First-principles data

Calculations on manganese aluminum tin germanide (Mn4AlSnGe) in P4mm, No. 99 with r²SCAN yield a ΔEf of -0.09 eV atom⁻¹.

With r²SCAN, we obtain for yttrium rhodium titanium oxide (YRhTiO5) in P21/c, No. 14 a ΔEf of -2.79 eV atom⁻¹.

Calculations on strontium scandium titanium sulfide (SrSc2TiS6) in P212121, No. 19 with r²SCAN yield a ΔEf of -2.04 eV atom⁻¹.

Calculations on Ca3ZrO5 in P21/c with r²SCAN yield a ΔEf of -3.40 eV atom⁻¹.